With r2SCAN on r2SCAN+rVV10 geometries, we obtain for an O atom (in CH3O2; bonded to C, and to Si of the surface) of reacted HCOOH (turned into CH3O2 (with H from the slab, on Si)) on Si(100)-(2×1) with the dangling bond of every dimer atom saturated by one H (0.85 nm⁻² coverage) (remark: other products may be lower) a Bader charge of O (ground state) of -1.40 e, a Bader charge of O (with the core hole, counting its charge) of -0.81 e and an adsorbate's gain of Bader electrons with the core hole (which overstates the charge transfer) of 0.22.
With r2SCAN, we obtain for an In atom (bonded to 5 O; 3.55 Å from the defect) at an O vacancy holding two H (charge +2; as one H on metal and a hydroxyl; the missing O was bonded to 1 In, 2 Ga and 1 Zn; nearest metals Ga at 1.7 Å, Ga at 2.2 Å, In at 2.4 Å, Zn at 2.5 Å and Zn at 3.6 Å) in amorphous In-Ga-Zn oxide (In:Ga:Zn = 1:2:1) (remark: not checked against measurements; a learned potential made the glass; without the cell's charged background, about 0.2 eV higher per unit of positive charge; with the core hole its sign may differ) an initial-state In 1s binding-energy shift (relative to its element's mean in the defect-free film) of -0.06 eV and an initial-state In 1s binding-energy shift (relative to the same atom without the defect) of -0.10 eV.
Calculations on HCOOH* dissociation to CHOH* and O* on the Mo(110) surface at a Cp precoverage of 2.3 nm⁻² (1.75 nm² of surface per periodic cell) with r2SCAN+rVV10//rev-vdW-DF2 (remark: the same calculation in rev-vdW-DF2 missed its lab check on clean surfaces' barriers; the barrier may be too high, as the path starts above the reactants' lowest state; the clean surface's cell may differ in width) yield an energy of the transition state less that on the clean surface, both relative to the gas of 0.16 eV.
With r2SCAN+rVV10 with PBEsol's Born charges and ε∞, we obtain for (Al, H) co-doped rutile TiO2 (1 Ti-site Al and 1 interstitial H in 8 f.u.) (lowest-energy config. found, film: (110), biaxial strain: 0%, SG P1, axes: ideal rutile with a ≤ b, single domain, const. strain, T = 0 K) (remark: this method missed its lab check; the cell is polar, so this may be a frozen ferroelectric's response; undoped rutile TiO2 comes out much too soft) a mean static permittivity of 97.3, a static permittivity normal to the film of 90.8, a static permittivity along a of 77.3, a static permittivity along b of 88.9 and a static permittivity along c of 126.
With harmonic transition-state theory on rev-vdW-DF2, we obtain for the reaction (CH3)3CNH2* → (CH3)3CNH* + H* on Si-terminated TaSi2(10-12) (remark: this method missed its lab check on barriers) a log10 of the forward rate constant in s⁻¹ (200 °C) of 4.9, a log10 of the forward rate constant in s⁻¹ (300 °C) of 6.3, a log10 of the forward rate constant in s⁻¹ (400 °C) of 7.3, a log10 of the backward rate constant in s⁻¹ (300 °C, per site at unit coverages) of -0.3 and a log10 of the reaction probability per collision from the gas (300 °C) of -1.5.
Calculations on wurtzite AlN co-doped with Li (2.08% of cation sites) and Hf (4.17% of cation sites) (fully relaxed, single Al45Hf2LiN48 SQS) with r2SCAN+rVV10 yield an effective coordination number of N of 4.0 and a mean bond length of N of 1.898 Å.
Calculations on the ligand transfer F* + Zn(CH3)2 → CH3* + ZnF(CH3), which hands CH3 to a top Al atom (originally bonded to 3 O and 3 F) on F-terminated α-Al2O3(0001) (15.3 F/nm²) (simulation cell with a 1.37 nm² cross-section parallel to the surface) with RPBE//r2SCAN+rVV10 (remark: r2SCAN+rVV10 missed its lab check on barriers; a surface atom is also pulled from its site; the product has a lower form) yield an overall barrier (largest rise from any state to a later one, desorption included) of 2.21 eV.
Calculations on O-vacancy defect near the interface of an amorphous HfO2 film on amorphous In3GaZn2O8 (1.2 Å into the amorphous In3GaZn2O8 from interface 1, total charge +1, reaction: H in the O vacancy → the vacancy + H on a nearby anion) with r2SCAN + harmonic transition-state theory (remark: one path at one site in one model; the products have a lower arrangement; only H's modes are counted; no tunnelling; not checked against measurements) yield a kinetic isotope effect on the reverse rate, hydrogen over deuterium (at 125 °C) of 4.5 and a kinetic isotope effect on the reverse rate, hydrogen over deuterium (at 400 °C) of 2.5.
Calculations on a surface C atom (bonded to 3 H, and to C of the adsorbate; 1.2 Å below the adsorbate-free surface's top heavy atom) beside reacted butanal (turned into C5H11O (with CH3 from the slab, on Si)) on trimethylsilylated α-cristobalite SiO2(101) (2.4 OSiMe3/nm², 2.4 OH/nm²) (0.61 nm⁻² coverage) with r2SCAN ΔSCF on r2SCAN+rVV10 geometries (remark: its lab check passed, but had no case like this; one of several forms of this termination; other products may be lower) yield a core-level C 1s binding energy (from the vacuum level of the adsorbate-free surface, calibrated to one measured line) of 289.23 eV.
Calculations on the gas-phase ion-pair formation e⁻ + TaCl2(OEt) → TaCl(OEt)⁺ + Cl⁻ + e⁻ with CCSD(T)//ωB97X-D3(BJ) (remark: not checked against measurements; a ground state's spin is unsure) yield a thermochemical threshold energy at 0 K of 8.39 eV.
With r2SCAN+rVV10, we obtain for tetrakis(tert-butoxo)hafnium adsorbed on a full inhibitor layer of ethanol (bound by EtOH + OH* → C2H5O* + H2O; 5.9 per nm²) on amorphous HfO2 with 6.7 OH/nm² (cell footprint 1.19 nm²) (remark: not checked against measurements; crowded by its periodic images; one patch of a glass that a learned potential made) a molecular adsorption energy (negative if bound) of -0.98 eV.
With detailed balance with unit sticking on rev-vdW-DF2, we obtain for CH3NH2 adsorbed on Ru(0001) (remark: this method missed its lab check on binding energies) a log10 of the desorption rate constant in s⁻¹ (200 °C) of 2.8, a log10 of the desorption rate constant in s⁻¹ (300 °C) of 5.2 and a log10 of the desorption rate constant in s⁻¹ (400 °C) of 6.8.